First-principles data

We ran DFT-LDA on CuAgHgSiSe2Te2 in Aem2 and found that its calculated bandgap is 0.17 eV.